Relaxed structures from a DFT study of these cases:
- a regular Si-Si bond with added H and F near the interface of Si4O5N2 on Si(001)
- a regular Si-Si bond near the interface of Si4O5N2 on Si(001)

They can include metastable forms and reference structures, such as a clean host or a free molecule. Learned potentials proposed many of the starting structures, and made any amorphous part.

A periodic cell (FH7N22O54Si154), relaxed in r2SCAN:
238
Lattice="11.5491 0 0 0 11.5491 0 -0.5436 -0.5228 28.8671" pbc="T T T"
O 10.916 7.292 0.164
O 0.398 11.341 0.292
O 3.306 11.316 0.317
Si 10.303 11.412 0.492
Si 2.201 3.548 0.644
Si 9.301 3.839 0.575
O 5.153 6.015 0.585
Si 4.572 7.525 0.647
Si 4.948 11.242 0.625
Si 5.207 3.277 0.824
Si 9.47 7.44 1.004
Si 2.272 7.58 1.005
Si 1.848 11.342 1.112
Si 9.56 1.78 1.806
O 5.552 8.062 1.834
Si 5.472 5.23 2.033
Si 1.788 5.516 2.006
Si 9.549 9.574 1.953
Si 5.486 1.448 2.13
Si 1.837 1.818 2.222
Si 9.371 5.511 2.23
Si 5.531 9.653 2.284
Si 1.817 9.413 2.369
Si 7.582 1.711 3.258
Si 11.352 1.849 3.403
Si 11.402 5.55 3.416
Si 7.384 5.601 3.415
Si 7.613 9.645 3.384
Si 3.642 5.551 3.493
Si 11.337 9.446 3.503
Si 3.695 1.715 3.623
Si 3.684 9.556 3.734
Si 7.49 3.642 4.724
Si 7.492 7.604 4.699
Si 7.578 -0.075 4.813
Si 11.375 3.695 4.846
Si 11.352 7.488 4.799
Si 11.36 11.437 4.773
Si 3.692 3.679 4.903
Si 3.691 7.501 4.864
Si 3.637 11.438 5.045
Si 9.41 3.694 6.145
Si 9.405 7.52 6.123
Si 1.739 3.676 6.226
Si 5.636 3.667 6.203
Si 1.729 7.524 6.177
Si 5.632 7.545 6.174
Si 1.662 11.426 6.246
Si 5.653 11.418 6.217
Si 9.474 11.43 6.183
Si 9.45 1.789 7.548
Si 5.641 5.618 7.544
Si 9.414 5.618 7.527
Si 1.701 9.464 7.526
Si 5.609 9.468 7.542
Si 9.441 9.462 7.498
Si 1.715 1.775 7.601
Si 5.617 1.766 7.58
Si 1.738 5.62 7.57
Si 3.67 1.754 8.909
Si 7.534 1.763 8.917
Si 11.352 1.78 8.942
Si 3.69 5.625 8.908
Si 7.53 5.62 8.936
Si 11.345 5.622 8.915
Si 3.641 9.483 8.861
Si 7.534 9.462 8.894
Si 11.35 9.472 8.896
Si 3.651 7.586 10.25
Si -0.193 -0.162 10.287
Si 3.651 -0.171 10.26
Si 7.516 -0.167 10.266
Si -0.177 3.69 10.288
Si 3.678 3.673 10.258
Si 7.519 3.677 10.265
Si -0.182 7.573 10.267
Si 7.522 7.559 10.282
Si 5.575 -0.17 11.612
Si 9.425 -0.161 11.643
Si 9.434 3.649 11.61
Si 1.764 3.669 11.637
Si 5.598 3.69 11.617
Si 5.57 7.624 11.612
Si 9.458 7.59 11.631
Si 1.747 -0.169 11.652
Si 1.736 7.535 11.65
Si 9.485 5.603 12.867
Si 5.478 5.669 12.878
Si 1.753 1.749 13.037
Si 5.583 1.739 12.968
Si 9.41 1.746 13.021
Si 1.802 5.581 12.996
Si 1.786 9.464 13.031
Si 9.411 9.505 13.05
Si 5.617 9.527 13.06
Si 7.49 5.782 14.023
Si -0.181 5.446 14.268
Si -0.179 9.447 14.344
Si -0.21 1.675 14.378
Si 7.465 1.738 14.379
Si 3.71 1.791 14.386
Si 3.679 5.804 14.415
Si 3.708 9.518 14.434
Si 7.529 9.623 14.51
Si 7.286 3.882 15.283
Si -0.238 7.416 15.492
Si 7.447 7.54 15.584
Si 3.669 3.775 15.656
Si -0.194 -0.237 15.804
Si 3.764 -0.087 15.805
Si 11.193 3.55 15.782
Si 7.614 -0.003 16.055
Si 3.73 7.923 16.182
Si 9.014 3.863 16.751
Si 5.588 4.477 16.824
Si 9.401 7.098 16.775
H 1.69 1.731 16.928
Si 1.607 7.304 16.881
Si 1.766 0.124 17.015
Si 1.729 3.491 16.952
Si 5.708 6.833 16.992
H 3.634 9.126 17.152
Si 5.595 -0.025 17.349
N 9.27 5.429 17.404
F 1.674 5.729 17.375
Si 9.673 -0.034 17.48
O 8.285 2.762 17.793
O 1.238 8.133 18.234
O 5.463 10.172 18.318
N 5.634 1.382 18.447
O 6.039 3.986 18.364
N 9.731 7.637 18.411
O 10.254 1.123 18.535
O 2.024 3.521 18.544
O 6.339 6.967 18.511
O 9.464 10.244 18.471
Si 6.886 2.623 18.628
Si 9.687 6.006 18.939
Si 1.847 -0.026 19.406
O 11.118 5.443 19.444
Si 9.374 8.942 19.43
N 3.563 -0.093 19.623
O 3.401 8.687 19.638
Si 4.439 9.948 19.59
Si 1.782 8.454 19.72
Si 4.546 1.327 19.821
Si 7.147 7.059 19.907
N 1.028 1.473 20.004
N 7.799 8.666 20.047
Si 10.845 1.326 20.053
O 7.402 2.33 20.127
Si 1.926 3 20.083
N 8.489 5.916 20.134
N 1.186 10.06 20.127
N 3.482 2.509 20.63
O 1.34 7.121 20.626
O 7.562 -0.301 20.821
Si 0.441 5.715 20.787
O 10.381 9.036 20.758
O 10.547 0.011 20.936
O 10.142 2.525 20.893
O 1.338 4.313 20.929
H 6.143 6.827 20.947
O 5.403 9.704 20.869
Si 7.013 9.747 21.098
Si 7.06 1.186 21.249
Si -0.135 10.228 21.216
N 5.381 1.153 21.366
Si 9.026 5.649 21.737
N 10.766 5.87 22.024
H 2.938 0.478 22.119
Si 3.897 1.586 22.111
O 8.633 4.164 22.248
Si 9.261 2.681 22.274
O 8.01 1.656 22.469
O 8.117 6.707 22.56
O 7.33 9.282 22.633
O 0.484 10.405 22.713
Si 7.243 7.819 23.33
O 5.655 7.427 23.371
O 10.203 2.438 23.555
O 3.955 2.039 23.674
H 1.269 4.727 23.741
Si 10.974 6.163 23.716
O 10.814 7.749 24.064
Si 0.999 10.902 24.197
H 7.082 4.383 24.326
N 0.872 5.461 24.312
O 3.234 8.089 24.337
O 2.513 -0.069 24.384
O 9.66 5.538 24.457
O 0.07 0.574 24.69
Si 4.715 7.508 24.687
Si 3.583 1.03 24.939
N 7.848 7.744 24.931
Si 10.48 1.68 24.954
N 0.883 9.483 25.138
N 7.119 4.947 25.163
Si 8.395 6.079 25.32
Si 10.908 8.754 25.341
O 4.916 0.256 25.433
O 4.607 6.02 25.365
O 9.796 9.92 25.421
Si 2.205 8.503 25.545
O 9.193 0.924 25.584
N 5.385 8.611 25.825
O 10.957 2.811 25.989
Si 1.359 5.55 25.969
Si 7.066 8.824 26.043
N 7.276 10.545 26.025
O 3.032 1.944 26.152
Si 5.74 5.138 26.16
O 1.818 7.079 26.218
Si 8.902 11.017 26.233
O 2.487 4.469 26.393
Si 5.938 -0.09 26.662
O 10.876 7.913 26.717
O 2.969 9.383 26.653
N 5.105 3.666 26.789
N 8.876 6.143 26.947
Si 3.41 3.286 27.018
N 0.016 5.261 27.014
Si 4.46 9.095 27.175
O 6.495 1.29 27.303
Si -0.39 3.625 27.361
O 6.298 6.027 27.411
Si 10.463 6.51 27.428
O 7.461 8.373 27.559
O 9.235 11.018 27.824
Si 6.09 2.749 27.924
Si 7.63 6.784 27.949
N 5.109 10.528 27.887
O 0.742 2.823 28.176
O 4.375 7.877 28.216
O 9.922 3.618 28.369
O 7.455 3.438 28.453
H 1.21 7.31 28.518
N 3.201 2.985 28.732

A periodic cell (FH7N22O54Si154), relaxed in r2SCAN:
238
Lattice="11.5491 0 0 0 11.5491 0 -0.5436 -0.5228 28.8671" pbc="T T T"
O 10.918 7.297 0.167
O 3.313 11.331 0.32
O 0.404 11.356 0.296
Si 10.309 11.421 0.495
Si 9.305 3.847 0.576
O 5.158 6.027 0.59
Si 4.955 11.252 0.625
Si 2.207 3.56 0.651
Si 4.579 7.537 0.652
Si 5.211 3.287 0.828
Si 9.473 7.452 1.005
Si 2.278 7.596 1.008
Si 1.855 11.357 1.115
Si 9.567 1.791 1.809
O 5.556 8.074 1.842
Si 5.479 5.241 2.036
Si 1.796 5.532 2.009
Si 9.557 9.586 1.956
Si 5.494 1.458 2.134
Si 1.844 1.832 2.229
Si 9.379 5.522 2.23
Si 5.538 9.666 2.287
Si 1.825 9.43 2.374
Si 7.59 1.726 3.262
Si 11.36 1.865 3.407
Si 7.392 5.615 3.416
Si 11.41 5.567 3.418
Si 7.622 9.661 3.386
Si 3.649 5.568 3.495
Si 11.345 9.464 3.508
Si 3.704 1.731 3.626
Si 3.692 9.575 3.738
Si 7.501 3.659 4.729
Si 7.503 7.619 4.7
Si 7.588 -0.058 4.817
Si 11.385 3.713 4.849
Si 11.362 7.505 4.803
Si 11.368 11.456 4.78
Si 3.7 3.697 4.904
Si 3.7 7.519 4.865
Si 3.647 -0.092 5.05
Si 9.415 7.54 6.126
Si 5.663 -0.11 6.221
Si 9.483 -0.096 6.19
Si 1.75 3.695 6.228
Si 5.643 3.689 6.202
Si 9.422 3.715 6.151
Si 1.739 7.543 6.179
Si 5.642 7.565 6.174
Si 1.672 -0.103 6.251
Si 5.65 5.639 7.543
Si 9.426 5.641 7.532
Si 1.714 9.483 7.529
Si 5.62 9.488 7.543
Si 9.453 9.483 7.5
Si 1.727 1.797 7.606
Si 5.626 1.791 7.582
Si 9.462 1.812 7.559
Si 1.749 5.64 7.572
Si 3.683 1.774 8.914
Si 7.54 1.798 8.923
Si 3.701 5.648 8.91
Si 7.538 5.645 8.935
Si 11.36 5.646 8.921
Si 3.654 9.505 8.864
Si 7.545 9.49 8.893
Si 11.363 9.494 8.897
Si 11.369 1.8 8.951
Si 3.666 -0.151 10.266
Si -0.171 -0.145 10.295
Si 7.525 -0.135 10.26
Si -0.169 3.715 10.293
Si 3.69 3.697 10.26
Si 7.531 3.713 10.278
Si -0.167 7.599 10.272
Si 3.663 7.608 10.253
Si 7.536 7.585 10.275
Si 5.591 -0.139 11.615
Si 9.434 -0.122 11.627
Si 1.776 3.68 11.637
Si 5.604 3.712 11.63
Si 9.448 3.684 11.625
Si 9.467 7.616 11.626
Si 5.587 7.665 11.607
Si 1.77 -0.156 11.667
Si 1.752 7.576 11.66
Si 9.517 5.643 12.882
Si 5.529 5.712 12.874
Si 1.754 1.767 13.043
Si 5.593 1.762 12.983
Si 9.428 1.772 13.019
Si 1.765 5.603 12.977
Si 9.411 9.542 13.015
Si 1.805 9.488 13.073
Si 5.64 9.559 13.065
Si 7.526 5.79 14.045
Si -0.168 5.467 14.315
Si -0.209 9.485 14.32
Si -0.204 1.701 14.386
Si 7.487 1.736 14.38
Si 3.709 1.792 14.389
Si 3.679 5.678 14.353
Si 3.762 9.497 14.478
Si 7.555 9.639 14.506
Si 7.339 3.873 15.286
Si -0.169 7.473 15.492
Si 7.529 7.559 15.592
Si 3.68 3.742 15.718
Si -0.199 -0.208 15.785
Si 3.74 -0.082 15.808
Si 11.249 3.55 15.809
Si 3.785 7.537 15.844
Si 7.621 -0.008 16.061
H 1.757 9.511 16.633
Si 9.066 3.861 16.756
Si 5.642 4.447 16.812
Si 9.485 7.105 16.784
Si 1.681 8.016 16.775
Si 1.738 0.17 17.016
H 1.708 1.686 17.011
Si 1.73 3.926 17.031
Si 5.789 6.806 16.959
F 1.626 5.534 17.229
Si 5.577 -0.037 17.316
N 9.32 5.434 17.404
Si 9.687 -0.035 17.48
O 8.31 2.761 17.79
O 5.357 10.105 18.204
O 1.298 7.84 18.349
O 6.053 3.951 18.359
N 9.78 7.633 18.423
O 10.258 1.114 18.544
N 5.657 1.339 18.451
O 6.301 6.973 18.512
O 9.498 10.23 18.46
Si 6.91 2.593 18.622
O 2.046 3.49 18.563
Si 9.728 6.003 18.948
Si 1.846 -0.07 19.388
Si 9.402 8.935 19.429
O 11.147 5.432 19.473
N 3.567 -0.115 19.621
O 3.413 8.661 19.582
Si 4.433 9.929 19.556
Si 4.553 1.3 19.823
Si 1.807 8.373 19.771
Si 7.158 7.052 19.89
N 1.043 1.435 20.016
N 7.814 8.658 20.017
Si 10.863 1.302 20.059
O 7.42 2.309 20.123
Si 1.936 2.967 20.089
N 8.503 5.912 20.122
N 1.203 9.998 20.125
N 3.495 2.48 20.636
O 7.583 -0.317 20.807
Si 0.461 5.683 20.827
O 1.374 7.089 20.752
O 10.383 9.015 20.774
O 5.426 9.696 20.81
O 10.565 -0.022 20.928
O 10.157 2.498 20.903
H 6.162 6.823 20.938
O 1.341 4.269 20.96
Si 7.03 9.734 21.072
Si 7.074 1.166 21.246
Si -0.114 10.198 21.216
N 5.397 1.126 21.366
Si 9.026 5.633 21.732
N 10.76 5.845 22.039
H 2.967 0.444 22.13
Si 3.912 1.563 22.113
O 8.626 4.146 22.232
Si 9.267 2.668 22.273
O 8.021 1.635 22.468
O 8.112 6.687 22.559
O 7.327 9.262 22.608
O 0.506 10.391 22.711
Si 7.241 7.807 23.321
O 5.651 7.422 23.37
O 10.198 2.447 23.566
O 3.963 2.031 23.673
Si 10.97 6.154 23.724
H 1.264 4.717 23.752
O 10.812 7.741 24.072
Si 1.005 10.898 24.195
H 7.082 4.379 24.336
N 0.871 5.457 24.319
O 3.235 8.092 24.34
O 2.518 -0.072 24.396
O 9.657 5.53 24.468
O 0.07 0.57 24.676
Si 4.715 7.511 24.689
Si 3.588 1.03 24.941
N 7.846 7.745 24.924
Si 10.489 1.68 24.955
N 0.884 9.483 25.143
N 7.117 4.95 25.17
Si 8.393 6.081 25.324
Si 10.911 8.752 25.344
O 4.922 0.26 25.436
O 4.607 6.025 25.374
O 9.797 9.918 25.425
Si 2.207 8.504 25.55
O 9.204 0.927 25.594
N 5.388 8.617 25.823
O 10.978 2.805 25.992
Si 1.36 5.551 25.973
Si 7.069 8.829 26.036
N 7.281 10.551 26.025
O 3.038 1.947 26.155
Si 5.74 5.144 26.167
O 1.821 7.079 26.223
Si 8.908 11.019 26.237
O 2.488 4.471 26.399
Si 5.946 -0.084 26.663
O 10.881 7.916 26.722
O 2.971 9.384 26.658
N 5.107 3.671 26.794
Si 3.413 3.289 27.022
N 0.018 5.263 27.019
N 8.876 6.15 26.95
Si 4.466 9.102 27.175
O 6.502 1.297 27.307
Si -0.386 3.626 27.362
O 6.299 6.034 27.416
Si 10.465 6.513 27.431
O 7.464 8.38 27.554
O 9.238 11.018 27.829
Si 6.093 2.755 27.928
N 5.114 10.536 27.888
Si 7.632 6.794 27.95
O 0.742 2.83 28.19
O 4.387 7.888 28.221
O 9.918 3.616 28.359
O 7.453 3.448 28.464
H 1.214 7.328 28.522
N 3.205 2.992 28.737

A periodic cell (FH7N22O54Si154, charge +1, net moment 1 μB), relaxed in r2SCAN:
238
Lattice="11.5491 0 0 0 11.5491 0 -0.5436 -0.5228 28.8671" pbc="T T T"
O 10.914 7.297 0.166
O 0.397 11.349 0.296
O 3.306 11.324 0.321
Si 10.302 11.418 0.492
Si 2.199 3.555 0.648
Si 9.298 3.845 0.574
O 5.154 6.023 0.589
Si 4.947 11.249 0.625
Si 4.572 7.532 0.651
Si 5.205 3.283 0.825
Si 9.468 7.446 1.003
Si 2.27 7.588 1.005
Si 1.847 11.35 1.114
Si 9.559 1.787 1.806
O 5.547 8.068 1.844
Si 5.472 5.236 2.034
Si 1.787 5.525 2.008
Si 9.548 9.581 1.952
Si 5.485 1.455 2.132
Si 1.835 1.825 2.226
Si 9.371 5.517 2.23
Si 5.529 9.661 2.285
Si 1.815 9.421 2.371
Si 7.581 1.719 3.257
Si 11.35 1.858 3.403
Si 7.384 5.608 3.414
Si 11.401 5.558 3.416
Si 7.613 9.653 3.383
Si 3.641 5.559 3.492
Si 11.334 9.455 3.504
Si 3.694 1.723 3.623
Si 3.682 9.566 3.735
Si 7.49 3.65 4.723
Si 7.492 7.612 4.697
Si 7.577 -0.066 4.812
Si 11.374 3.704 4.846
Si 11.351 7.497 4.798
Si 11.357 11.447 4.775
Si 3.691 3.688 4.902
Si 3.69 7.51 4.861
Si 3.635 11.448 5.046
Si 9.409 3.704 6.145
Si 9.403 7.529 6.121
Si 1.66 -0.114 6.246
Si 9.471 -0.107 6.186
Si 1.739 3.685 6.224
Si 5.636 3.676 6.2
Si 1.728 7.532 6.173
Si 5.632 7.554 6.171
Si 5.652 11.426 6.215
Si 5.641 5.627 7.54
Si 9.412 5.629 7.526
Si 1.701 9.472 7.522
Si 5.61 9.476 7.538
Si 9.44 9.471 7.494
Si 1.715 1.785 7.599
Si 5.616 1.775 7.578
Si 9.446 1.803 7.553
Si 1.736 5.629 7.566
Si 3.671 1.762 8.906
Si 7.527 1.775 8.922
Si 11.355 1.787 8.942
Si 3.69 5.636 8.902
Si 7.527 5.631 8.934
Si 11.345 5.632 8.911
Si 3.641 9.493 8.855
Si 7.533 9.473 8.89
Si 11.35 9.481 8.889
Si 3.652 7.596 10.243
Si -0.19 -0.157 10.283
Si 3.653 -0.163 10.256
Si 7.519 -0.159 10.264
Si -0.184 3.701 10.284
Si 3.677 3.685 10.253
Si 7.514 3.694 10.27
Si -0.188 7.584 10.26
Si 7.524 7.572 10.278
Si 1.751 -0.162 11.646
Si 5.576 -0.16 11.607
Si 9.43 -0.157 11.636
Si 1.763 3.664 11.627
Si 5.586 3.694 11.625
Si 9.431 3.651 11.611
Si 1.735 7.56 11.637
Si 9.458 7.599 11.63
Si 5.57 7.653 11.604
Si 9.483 5.607 12.858
Si 5.515 5.701 12.873
Si 5.588 1.742 12.972
Si 9.413 1.743 13.015
Si 1.744 1.753 13.035
Si 1.747 5.597 12.966
Si 1.782 9.476 13.034
Si 9.414 9.513 13.046
Si 5.626 9.544 13.065
Si 7.51 5.778 14.045
Si -0.201 5.444 14.278
Si 3.656 5.669 14.336
Si -0.181 9.458 14.345
Si -0.213 1.674 14.38
Si 7.476 1.718 14.377
Si 3.705 1.781 14.372
Si 3.711 9.515 14.432
Si 7.537 9.638 14.511
Si 7.313 3.855 15.276
Si -0.233 7.423 15.484
Si 7.496 7.556 15.582
Si 3.685 3.738 15.705
Si -0.203 -0.233 15.809
Si 3.755 -0.09 15.808
Si 11.196 3.543 15.788
Si 7.614 -0.007 16.068
Si 3.766 7.752 16.051
Si 9.024 3.856 16.764
Si 5.634 4.433 16.824
Si 9.429 7.094 16.793
H 1.703 1.725 16.937
Si 1.611 7.285 16.86
Si 1.749 0.121 17.027
Si 1.721 3.48 16.975
Si 5.787 6.776 16.966
H 3.802 8.852 17.116
Si 5.587 -0.028 17.35
N 9.268 5.427 17.406
F 1.658 5.727 17.396
Si 9.671 -0.039 17.495
O 8.293 2.752 17.796
O 1.29 8.166 18.184
O 5.409 10.151 18.286
O 6.051 3.964 18.371
N 9.75 7.627 18.425
O 10.256 1.116 18.543
N 5.635 1.368 18.453
O 6.315 6.96 18.507
O 9.466 10.229 18.469
Si 6.898 2.601 18.639
O 2.025 3.514 18.558
Si 9.68 5.993 18.952
Si 1.841 -0.025 19.424
O 11.106 5.413 19.447
Si 9.375 8.934 19.44
N 3.557 -0.09 19.631
O 3.395 8.693 19.616
Si 4.431 9.952 19.599
Si 1.777 8.456 19.703
Si 4.545 1.327 19.836
Si 7.134 7.053 19.911
N 1.026 1.472 20.013
N 7.79 8.659 20.037
Si 10.841 1.323 20.067
O 7.412 2.312 20.132
Si 1.927 2.998 20.103
N 8.474 5.908 20.134
N 1.174 10.054 20.119
N 3.484 2.508 20.64
O 1.323 7.117 20.582
O 7.563 -0.308 20.818
Si 0.43 5.708 20.787
O 10.374 9.033 20.768
O 10.543 0.005 20.941
O 10.139 2.523 20.9
O 1.337 4.313 20.935
H 6.121 6.826 20.94
O 5.406 9.705 20.862
Si 7.016 9.741 21.1
Si -0.139 10.223 21.227
Si 7.064 1.176 21.263
N 5.384 1.151 21.372
Si 9.016 5.647 21.744
N 10.758 5.875 22.021
H 2.944 0.477 22.127
Si 3.901 1.586 22.128
O 8.624 4.161 22.246
Si 9.26 2.681 22.285
O 8.014 1.649 22.478
O 8.102 6.711 22.549
O 7.332 9.279 22.63
O 0.496 10.404 22.711
Si 7.236 7.82 23.336
O 5.648 7.435 23.37
O 10.204 2.448 23.562
O 3.958 2.043 23.684
Si 10.97 6.169 23.718
H 1.233 4.699 23.759
O 10.813 7.754 24.063
Si 1.001 10.905 24.203
H 7.078 4.379 24.332
N 0.867 5.465 24.31
O 3.231 8.096 24.338
O 2.515 -0.066 24.387
O 9.649 5.543 24.447
O 0.068 0.577 24.681
Si 4.71 7.514 24.691
N 7.845 7.746 24.932
Si 3.582 1.031 24.95
Si 10.483 1.683 24.959
N 0.88 9.487 25.142
N 7.114 4.95 25.165
Si 8.39 6.08 25.323
Si 10.906 8.758 25.344
O 4.917 0.26 25.437
O 4.604 6.025 25.367
O 9.793 9.924 25.42
Si 2.203 8.507 25.549
O 9.194 0.929 25.586
N 5.384 8.616 25.827
O 10.965 2.813 25.991
Si 1.355 5.553 25.969
Si 7.064 8.828 26.045
N 7.276 10.55 26.027
O 3.028 1.944 26.161
Si 5.735 5.142 26.163
O 1.814 7.081 26.216
Si 8.901 11.021 26.234
O 2.482 4.47 26.391
Si 5.94 -0.085 26.666
O 10.873 7.915 26.717
O 2.967 9.385 26.658
N 5.101 3.67 26.791
N 8.874 6.145 26.948
Si 3.406 3.291 27.021
N 0.014 5.264 27.017
Si 4.459 9.1 27.177
O 6.497 1.296 27.307
Si -0.392 3.629 27.364
O 6.295 6.033 27.412
Si 10.461 6.513 27.43
O 7.462 8.377 27.561
O 9.234 11.022 27.825
Si 6.088 2.754 27.924
Si 7.628 6.788 27.949
N 5.108 10.534 27.89
O 0.737 2.827 28.186
O 4.378 7.886 28.223
O 9.916 3.621 28.365
O 7.448 3.447 28.46
H 1.208 7.319 28.519
N 3.198 2.993 28.736

A periodic cell (FH7N22O54Si154, charge +1, net moment 1 μB), relaxed in r2SCAN:
238
Lattice="11.5491 0 0 0 11.5491 0 -0.5436 -0.5228 28.8671" pbc="T T T"
O 10.918 7.296 0.168
O 3.314 11.333 0.338
O 0.403 11.356 0.312
Si 10.306 11.423 0.493
Si 2.206 3.558 0.646
Si 9.303 3.849 0.571
O 5.159 6.025 0.597
Si 4.958 11.257 0.621
Si 4.583 7.537 0.652
Si 5.21 3.284 0.82
Si 9.471 7.45 0.998
Si 2.28 7.593 1.005
Si 1.853 11.357 1.122
Si 9.564 1.794 1.814
O 5.559 8.076 1.843
Si 5.48 5.238 2.038
Si 1.796 5.531 2.016
Si 9.552 9.583 1.958
Si 5.498 1.462 2.14
Si 1.841 1.836 2.24
Si 9.379 5.523 2.232
Si 5.538 9.665 2.295
Si 1.822 9.42 2.381
Si 7.592 1.726 3.266
Si 11.356 1.866 3.41
Si 7.394 5.611 3.418
Si 11.408 5.564 3.418
Si 7.622 9.662 3.393
Si 3.649 5.561 3.496
Si 11.339 9.467 3.508
Si 3.705 1.728 3.627
Si 3.688 9.572 3.741
Si 7.501 3.659 4.734
Si 7.503 7.618 4.703
Si 7.589 -0.059 4.824
Si 11.363 7.505 4.804
Si 11.367 11.455 4.787
Si 3.699 3.694 4.912
Si 11.383 3.715 4.856
Si 3.702 7.512 4.87
Si 3.648 11.452 5.056
Si 9.414 7.541 6.125
Si 5.665 -0.11 6.225
Si 9.481 -0.095 6.196
Si 1.749 3.694 6.231
Si 5.644 3.686 6.205
Si 9.421 3.714 6.155
Si 1.739 7.544 6.179
Si 5.643 7.564 6.176
Si 1.671 -0.102 6.255
Si 5.647 5.638 7.545
Si 9.428 5.642 7.532
Si 1.718 9.482 7.532
Si 5.621 9.487 7.545
Si 9.454 9.483 7.501
Si 1.728 1.797 7.61
Si 5.625 1.79 7.586
Si 9.462 1.813 7.564
Si 1.749 5.639 7.573
Si 3.683 1.774 8.917
Si 7.539 1.797 8.924
Si 3.701 5.649 8.911
Si 7.538 5.646 8.932
Si 11.36 5.649 8.92
Si 3.657 9.505 8.867
Si 7.545 9.49 8.893
Si 11.362 9.495 8.896
Si 11.368 1.8 8.953
Si 3.667 -0.151 10.267
Si -0.168 -0.145 10.293
Si 7.526 -0.135 10.259
Si -0.167 3.717 10.29
Si 3.688 3.698 10.259
Si 7.53 3.714 10.274
Si -0.165 7.599 10.27
Si 3.663 7.607 10.253
Si 7.535 7.585 10.272
Si 5.592 -0.14 11.617
Si 9.436 -0.123 11.624
Si 1.775 3.682 11.637
Si 5.604 3.714 11.627
Si 9.448 3.684 11.62
Si 9.467 7.618 11.623
Si 5.588 7.665 11.608
Si 1.77 -0.155 11.668
Si 1.753 7.579 11.661
Si 9.517 5.643 12.875
Si 5.526 5.711 12.871
Si 1.755 1.767 13.039
Si 5.594 1.765 12.98
Si 9.43 1.772 13.013
Si 1.765 5.607 12.974
Si 9.411 9.542 13.011
Si 1.807 9.49 13.073
Si 5.64 9.558 13.064
Si 7.526 5.79 14.043
Si -0.17 5.467 14.314
Si -0.21 9.485 14.32
Si -0.204 1.701 14.385
Si 7.49 1.735 14.378
Si 3.709 1.793 14.388
Si 3.677 5.68 14.354
Si 3.761 9.5 14.48
Si 7.556 9.641 14.505
Si 7.338 3.872 15.281
Si -0.169 7.472 15.487
Si 7.53 7.56 15.587
Si 3.681 3.743 15.714
Si -0.197 -0.207 15.783
Si 3.74 -0.08 15.808
Si -0.298 3.551 15.803
Si 3.786 7.538 15.844
Si 7.622 -0.007 16.059
H 1.755 9.513 16.62
Si 9.066 3.861 16.757
Si 5.645 4.447 16.811
Si 9.486 7.103 16.786
Si 1.68 8.019 16.775
Si 1.738 0.172 17.017
H 1.704 1.688 17.003
Si 1.731 3.93 17.033
Si 5.792 6.808 16.96
F 1.625 5.537 17.224
Si 5.576 -0.035 17.319
N 9.32 5.432 17.401
Si 9.69 -0.034 17.483
O 8.309 2.76 17.783
O 5.357 10.105 18.199
O 1.294 7.846 18.344
N 5.657 1.34 18.448
O 6.057 3.952 18.353
N 9.779 7.632 18.419
O 10.258 1.115 18.542
O 6.304 6.973 18.509
O 9.497 10.227 18.454
Si 6.911 2.592 18.623
O 2.049 3.489 18.56
Si 9.727 6.002 18.95
Si 1.848 -0.07 19.392
Si 9.401 8.935 19.429
O 11.148 5.433 19.469
N 3.568 -0.115 19.615
O 3.413 8.661 19.572
Si 4.434 9.928 19.554
Si 4.554 1.3 19.824
Si 1.808 8.374 19.77
Si 7.158 7.053 19.892
N 1.044 1.436 20.012
N 7.814 8.658 20.015
Si 10.864 1.303 20.06
O 7.422 2.308 20.121
Si 1.937 2.968 20.089
N 8.502 5.912 20.121
N 1.204 9.998 20.124
N 3.496 2.481 20.635
O 1.374 7.089 20.746
O 7.584 -0.317 20.803
Si 0.462 5.684 20.825
O 10.385 9.014 20.77
O 5.427 9.695 20.807
O 10.565 -0.023 20.925
O 10.158 2.499 20.902
H 6.158 6.823 20.936
O 1.341 4.27 20.955
Si 7.03 9.734 21.072
Si 7.076 1.166 21.246
Si -0.114 10.197 21.215
N 5.398 1.127 21.364
Si 9.026 5.632 21.732
N 10.761 5.846 22.037
H 2.969 0.445 22.13
Si 3.914 1.564 22.114
O 8.626 4.146 22.232
Si 9.267 2.668 22.273
O 8.023 1.634 22.467
O 8.111 6.686 22.558
O 7.327 9.263 22.607
O 0.506 10.388 22.711
Si 7.24 7.808 23.32
O 5.651 7.424 23.371
O 10.199 2.449 23.565
O 3.965 2.03 23.674
H 1.275 4.727 23.749
Si 10.971 6.153 23.723
O 10.81 7.74 24.073
Si 1.005 10.896 24.194
H 7.079 4.38 24.335
N 0.872 5.458 24.32
O 3.233 8.094 24.344
O 2.517 -0.074 24.396
O 9.658 5.528 24.468
O 0.069 0.568 24.675
Si 4.714 7.512 24.688
Si 3.587 1.028 24.939
N 7.846 7.744 24.924
Si 10.489 1.679 24.952
N 0.883 9.483 25.145
N 7.117 4.948 25.17
Si 8.394 6.08 25.32
Si 10.91 8.752 25.343
O 4.92 0.259 25.44
O 4.605 6.027 25.375
O 9.796 9.917 25.427
O 9.204 0.929 25.595
Si 2.205 8.504 25.553
N 5.388 8.618 25.825
O 10.981 2.802 25.992
Si 1.36 5.553 25.972
Si 7.07 8.828 26.035
N 7.282 10.55 26.029
O 3.037 1.943 26.155
Si 5.739 5.145 26.164
O 1.822 7.079 26.23
Si 8.908 11.02 26.233
O 2.486 4.471 26.405
Si 5.947 -0.084 26.661
O 10.879 7.916 26.725
O 2.969 9.383 26.666
N 5.106 3.671 26.794
N 8.875 6.147 26.95
Si 3.412 3.287 27.014
N 0.017 5.263 27.021
Si 4.465 9.102 27.173
O 6.505 1.295 27.311
Si -0.388 3.626 27.357
O 6.296 6.031 27.42
Si 10.463 6.513 27.428
O 7.462 8.38 27.556
O 9.24 11.022 27.83
Si 6.093 2.754 27.92
Si 7.629 6.793 27.945
N 5.113 10.537 27.891
O 0.736 2.829 28.195
O 4.389 7.893 28.227
O 9.916 3.613 28.358
O 7.446 3.45 28.47
H 1.211 7.327 28.523
N 3.203 2.988 28.737
